tetragonal Ag-In compound AgIn8 in I4/mmm, No. 139, (101) facet, 8.2 Å thick by r2SCAN+SOC (remark: doubtful) → density of states N(E) averaged over approximately EF ± 0.2 eV 0.303 states/eV per atom
tetragonal ytterbium iron germanide (YbFe4Ge2) in P4_2/mnm, No. 136, (100) facet, 10.6 Å thick by HSE03 → density of states N(E) averaged over approximately EF ± 0.2 eV 0.538 states/eV per atom, spin polarisation near the Fermi level -29.04 %, largest on-site spin moment 2.915 Bohr magnetons
ScPt4Al3 in R-3m, (11-20) surface, 6.4 Å film by HSE12s → density of states N(E) averaged over approximately EF ± 0.2 eV 0.372 states/eV per atom
tetragonal Mg-Cu-Zn compound Mg4CuZn in I422, No. 97, (100) facet, 13.1 Å thick by mBEEF → density of states N(E) averaged over approximately EF ± 0.2 eV 0.400 states/eV per atom
Si2C in I41/amd, (110) surface, 6.9 Å film by HSE03 → density of states N(E) averaged over approximately EF ± 0.2 eV 0.139 states/eV per atom
Ni3CuSn3 in Cm, (010) surface, 6.1 Å film by DFT (r2SCAN) → density of states N(E) averaged over approximately EF ± 0.2 eV 0.598 states/eV per atom
La-Pt compound LaPt, (110)-oriented slab, thickness ≈ 13 Å by BLYP → density of states N(E) averaged over approximately EF ± 0.2 eV 0.591 states/eV per atom
trigonal Au-Ag-In compound AuAg2In in P-3m1, No. 164 by r2SCAN+rVV10 → density of states N(E) averaged over approximately EF ± 0.2 eV 0.281 states/eV per atom, ⟨vF⟩ 10.93 10⁵ m/s
MnFe6Al5 in Cmmm, (010) surface, 6.0 Å film by DFT (r2SCAN) → density of states N(E) averaged over approximately EF ± 0.2 eV 0.663 states/eV per atom, spin polarisation near the Fermi level -23.06 %, largest on-site spin moment 2.999 Bohr magnetons
tetragonal Nb-V-Ga compound Nb4VGa3 in I4/mcm, No. 140, (100) facet, 10.1 Å thick by HISS → density of states N(E) averaged over approximately EF ± 0.2 eV 0.544 states/eV per atom
rhombohedral Sc2SiSe in R-3m, No. 166, (11-20) facet, 7.6 Å thick by DFT (LDA) → density of states N(E) averaged over approximately EF ± 0.2 eV 0.449 states/eV per atom
tetragonal Sr-Mg-In compound Sr2MgIn2 in P4/mbm, No. 127, (100) facet, 7.9 Å thick by DFT-PBEsol → density of states N(E) averaged over approximately EF ± 0.2 eV 0.882 states/eV per atom
orthorhombic calcium lanthanum silicide (CaLaSi2) in Cmcm, No. 63, (001) facet, 6.6 Å thick by hybrid DFT (HSE06) → density of states N(E) averaged over approximately EF ± 0.2 eV 0.318 states/eV per atom
Sc3Sb2Te, (010)-oriented slab, approx. thickness: 12 Å, orientation: {110} (parent cubic basis), substitution: As for outermost Sb by HSE03 → density of states N(E) averaged over approximately EF ± 0.2 eV 0.654 states/eV per atom
cubic Pd-Ag-Zn compound PdAgZn2 in Fm-3m, No. 225, (110) facet, 6.5 Å thick by DFT (r2SCAN) → density of states N(E) averaged over approximately EF ± 0.2 eV 0.373 states/eV per atom
CaNi2P4 in Fddd, (100) surface, 6.4 Å film by HISS → density of states N(E) averaged over approximately EF ± 0.2 eV 0.296 states/eV per atom
tetragonal Mn-Co-Ga compound MnCoGa in I4mm, No. 107, (110) facet, 8.3 Å thick by DFT (r2SCAN) → density of states N(E) averaged over approximately EF ± 0.2 eV 0.290 states/eV per atom, spin polarisation near the Fermi level 46.17 %, largest on-site spin moment 3.836 Bohr magnetons
tetragonal Ni6SbTe2 in I4mm, No. 107, (100) facet, 7.5 Å thick by DFT-PBEsol → density of states N(E) averaged over approximately EF ± 0.2 eV 0.883 states/eV per atom
tetragonal hafnium tantalum germanide (HfTaGe) in I4/mmm, No. 139, (001) facet, 14.6 Å thick by SOGGA → density of states N(E) averaged over approximately EF ± 0.2 eV 0.567 states/eV per atom
monoclinic In-Ga-Bi compound In6Ga2Bi in C2/m, No. 12 by OFR2 (remark: doubtful) → density of states N(E) averaged over approximately EF ± 0.2 eV 0.434 states/eV per atom
Ni-Sn-Bi compound NiSnBi, (11-20)-oriented slab, film thickness ~8 Å, plane indexed on the ordered lattice, Pb replacing the outermost Sn atoms by hybrid DFT (HSE06) (remark: doubtful) → density of states N(E) averaged over approximately EF ± 0.2 eV 0.380 states/eV per atom
orthorhombic Co-Pt compound CoPt2 in Cmcm, No. 63, (001) facet, 9.5 Å thick by DFT-PBEsol → density of states N(E) averaged over approximately EF ± 0.2 eV 1.219 states/eV per atom, spin polarisation near the Fermi level -49.67 %, largest on-site spin moment 2.080 Bohr magnetons
tetragonal Hf-In compound Hf3In4 in P4/mbm, No. 127, (100) facet, 15.2 Å thick by DFT-PBEsol → density of states N(E) averaged over approximately EF ± 0.2 eV 1.032 states/eV per atom
Hf2CoGe2 in P4/mbm, (100) surface, 6.2 Å film by DFT (r2SCAN) → density of states N(E) averaged over approximately EF ± 0.2 eV 1.025 states/eV per atom